Calculated properties

| Formula | Symmetry | Functional | dip position in the reflection spectrum [nm] | R_min at the reflectivity dip [%] |
|---|---|---|---|---|
| RhZnIn | Cmcm, orthorhombic | r²SCAN | 520 | 35 |
| ScZr3Sb2 | I4mm | r²SCAN | 430 | 38 |
| La6CoIn2 | C2/m, monoclinic | r²SCAN | 420 | 48 |
| PrRhIn | P-62m, hexagonal | r²SCAN | 690 | 47 |
| Mo5GeB2 | I4/mcm | r²SCAN | 410 | 45 |
| MgCuGa2 | R3m, rhombohedral | r²SCAN | 420 | 59 |
| Mg8Pd2Zn | Cm, monoclinic | r²SCAN | 720 | 73 |
| ordered ZrGe0.5Si0.5Se | P-4m2, tetragonal | r²SCAN | 670 | 41 |
| CaMg2Au4In | R-3m, rhombohedral | r²SCAN | 620 | 68 |
| Sr2Au4Ge3Bi | P-4m2, tetragonal | r²SCAN | 580 | 44 |
| La2Pd9Bi | P4/mmm, tetragonal | r²SCAN | 700 | 46 |
| ScMg3Ni4 | P4/mmm, tetragonal | r²SCAN | 440 | 39 |
| HfRhCuIn | F-43m, cubic | r²SCAN | 580 | 34 |
| Ba2RuIrGe2 | P-4m2, tetragonal | r2SCAN+rVV10 | 580 | 34 |
| Ca2PtGe3 | Fmmm | r²SCAN | 740 | 33 |
| Ti8Si | I4/mmm | r²SCAN | 540 | 51 |
| BaSr2Au4 | Immm, orthorhombic | r²SCAN | 580 | 41 |
| Ca2AgBi | P4/mmm, tetragonal | r2SCAN+rVV10 | 570 | 42 |
| Sr2PdSi3 | P6/mmm, hexagonal | r²SCAN | 660 | 34 |
| ScNi2Al4 | Pnma, orthorhombic | r²SCAN | 570 | 47 |
| RhCuZn3 | Cmcm, orthorhombic | r²SCAN | 420 | 41 |
| HfCu4Ag | F-43m, cubic | r²SCAN | 490 | 52 |
| Zr6C5O | C2/m, monoclinic | r²SCAN | 650 | 29 |
| BaNi4Si12 | Im-3, cubic | r²SCAN | 710 | 56 |
| NiZnBi | P2_1/m, monoclinic | r²SCAN | 440 | 51 |
| LaNi2Ga2 | I4/mmm, tetragonal | r²SCAN | 550 | 44 |
| SrPdAgSb2 | P4/nmm, tetragonal | r²SCAN | 570 | 24 |
| SrPdO2 | Cmme, orthorhombic | r²SCAN | 530 | 16 |
| Sr2Sb2Te | I4/mmm, tetragonal | r2SCAN+rVV10 | 460 | 19 |
| B2 YSb | - | r2SCAN+rVV10 | 720 | 24 |
| CeNiGa | P-62m | r²SCAN | 570 | 48 |
| Ba2PdAuP2 | P-6m2, hexagonal | r2SCAN+rVV10 | 730 | 27 |